DFT results

[PBEsol on HSE06 geometries] monoclinic ZrO2 [P21/c], Mg on Zr's site next to Ti on Zr's site, charge -1, spin 1/2, about C1 symmetry, nucleus: O with 2 Zr at 2.01 to 2.04 Å and 1 Mg at 2.10 Å, 2.71 Å from the atom with the most spin (remark: this charge is never the stable one): isotropic ¹⁷O hyperfine coupling a = -6.37 MHz, axial ¹⁷O hyperfine coupling b (A∥ = a + 2b) = -14.0 MHz, quadrupole coupling eQVzz/h of ¹⁷O = 1.44 MHz, net spin on the atom (in its Voronoi cell) = 0.091 electrons
[r2SCAN on HSE06 geometries] monoclinic hafnium oxide, Li-Lu pair (Li_i–Lu_Hf), charge +1, spin 1/2, about C1 symmetry, nucleus: O with 3 Hf at 2.06 to 2.14 Å, 2.65 Å from the atom with the most spin (remark: in a test radical the isotropic part was over 25% off the all-electron value): isotropic ¹⁷O hyperfine coupling a = -11.7 MHz, axial ¹⁷O hyperfine coupling b (A∥ = a + 2b) = -14.3 MHz
[r2SCAN on HSE06 geometries] alpha-Al2O3 [R-3c], N on O's site next to interstitial Cu, charge -1, spin 1/2, about C1 symmetry, nucleus: O with 4 Al at 1.85 to 2.08 Å, 2.08 Å from the atom with the most spin (remark: this charge is never the stable one; in a test radical the isotropic part was over 25% off the all-electron value): isotropic ¹⁷O hyperfine coupling a = -173 MHz, axial ¹⁷O hyperfine coupling b (A∥ = a + 2b) = -14.3 MHz
[PBEsol on HSE06 geometries] MgO [Fm-3m], B on Mg's site next to Ti on Mg's site, charge +2, spin 1/2, about C1 symmetry, nucleus: O with 1 Ti at 2.01 Å and 4 Mg at 2.02 to 2.11 Å, 2.01 Å from the atom with the most spin: isotropic ¹⁷O hyperfine coupling a = 3.24 MHz, axial ¹⁷O hyperfine coupling b (A∥ = a + 2b) = -3.57 MHz, quadrupole coupling eQVzz/h of ¹⁷O = -0.93 MHz, net spin on the atom (in its Voronoi cell) = 0.021 electrons
[HSE06] monoclinic gallium oxide, Zn-Fe pair (Zn_Ga–Fe_Ga), charge 0, spin 2, on the Ga site with 4 O at a mean 1.84 Å and the Ga site with 6 O at a mean 2.00 Å, about C1 symmetry, nucleus: O with 3 Ga at 1.88 to 2.12 Å and 1 Fe at 1.99 Å, 1.99 Å from the atom with the most spin: isotropic ¹⁷O hyperfine coupling a = -8.54 MHz, axial ¹⁷O hyperfine coupling b (A∥ = a + 2b) = -1.30 MHz, quadrupole coupling eQVzz/h of ¹⁷O = 2.27 MHz, field-gradient asymmetry η = 0.86, net spin on the atom (in its Voronoi cell) = 0.029 electrons, net s spin on the atom (in its PAW sphere) = 0.004 electrons
[PBEsol on HSE06 geometries] ordered Hf0.5Zr0.5O2 [Pc, No. 7], Ti-Al pair (Ti_Hf–Al_Hf), polar orthorhombic phase, Hf and Zr in alternate (001) planes, charge 0, spin 1/2, about C1 symmetry, nucleus: O with 1 Ti at 1.84 Å, 1 Zr at 2.26 Å and 1 Hf at 2.37 Å, 2.77 Å from the atom with the most spin (remark: a lower, rearranged state exists): isotropic ¹⁷O hyperfine coupling a = -5.07 MHz, axial ¹⁷O hyperfine coupling b (A∥ = a + 2b) = -7.49 MHz, quadrupole coupling eQVzz/h of ¹⁷O = 1.54 MHz, net spin on the atom (in its Voronoi cell) = 0.047 electrons
[PBEsol on HSE06 geometries] zircon-type ZrSiO4, P-N pair (P_Si–N_O), charge +1, spin 1/2, about Cs symmetry, nucleus: O with 1 P at 1.54 Å and 2 Zr at 2.24 to 2.37 Å, 2.65 Å from the atom with the most spin, mean of 2 alike: isotropic ¹⁷O hyperfine coupling a = -1.68 MHz, axial ¹⁷O hyperfine coupling b (A∥ = a + 2b) = -6.87 MHz, quadrupole coupling eQVzz/h of ¹⁷O = -4.74 MHz, net spin on the atom (in its Voronoi cell) = 0.039 electrons
[HSE06] rutile titanium dioxide, Mn incorporated on the Ti sublattice, charge 0, spin 3/2, about D2h symmetry, nucleus: O with 1 Mn at 1.93 Å and 2 Ti at 1.94 to 1.99 Å, 1.93 Å from the atom with the most spin, mean of 2 alike: isotropic ¹⁷O hyperfine coupling a = 2.98 MHz, axial ¹⁷O hyperfine coupling b (A∥ = a + 2b) = 2.43 MHz, quadrupole coupling eQVzz/h of ¹⁷O = -4.37 MHz, field-gradient asymmetry η = 0.50, net spin on the atom (in its Voronoi cell) = -0.009 electrons, net s spin on the atom (in its PAW sphere) = -0.001 electrons
[PBEsol on HSE06 geometries] rutile GeO2 [P42/mnm], Si on Ge's site next to a vacancy of O, charge +1, spin 1/2, about C2v symmetry, nucleus: O with 1 Si at 1.76 Å and 2 Ge at 1.91 to 1.98 Å, 3.37 Å from the atom with the most spin, mean of 4 alike (remark: this charge is never the stable one): isotropic ¹⁷O hyperfine coupling a = -7.59 MHz, axial ¹⁷O hyperfine coupling b (A∥ = a + 2b) = -1.23 MHz, quadrupole coupling eQVzz/h of ¹⁷O = 6.31 MHz, net spin on the atom (in its Voronoi cell) = 0.013 electrons
[HSE06] alpha-quartz SiO2 [P3221], P on Si's site next to S on O's site, charge 0, spin 1/2, about C1 symmetry, nucleus: O with 1 P at 1.59 Å and 1 Si at 1.64 Å, 1.59 Å from the atom with the most spin (remark: this charge is never the stable one): isotropic ¹⁷O hyperfine coupling a = -10.6 MHz, axial ¹⁷O hyperfine coupling b (A∥ = a + 2b) = -2.90 MHz, quadrupole coupling eQVzz/h of ¹⁷O = -7.41 MHz, field-gradient asymmetry η = 0.13, net spin on the atom (in its Voronoi cell) = 0.014 electrons, net s spin on the atom (in its PAW sphere) = 0.001 electrons
[HSE06] cubic yttrium oxide [Ia-3, No. 206], vacancy-Hf pair (V_O–Hf_Y), charge 0, spin 1/2, on the Y site with 6 O at a mean 2.28 Å, about C1 symmetry, nucleus: O with 4 Y at 2.23 to 2.29 Å, 4.51 Å from the atom with the most spin: isotropic ¹⁷O hyperfine coupling a = -8.39 MHz, axial ¹⁷O hyperfine coupling b (A∥ = a + 2b) = -1.57 MHz, quadrupole coupling eQVzz/h of ¹⁷O = 0.57 MHz, field-gradient asymmetry η = 0.76, net spin on the atom (in its Voronoi cell) = 0.036 electrons, net s spin on the atom (in its PAW sphere) = 0.001 electrons
[r2SCAN on HSE06 geometries] aluminum nitride (AlN), O-C pair (O_N–C_N), charge -1, spin 1/2, about Cs symmetry, nucleus: O with 4 Al at 1.84 to 2.03 Å, part of the defect, 2.02 Å from the atom with the most spin (remark: this charge is never the stable one; in a test radical the isotropic part was over 25% off the all-electron value): isotropic ¹⁷O hyperfine coupling a = -214 MHz, axial ¹⁷O hyperfine coupling b (A∥ = a + 2b) = -10.1 MHz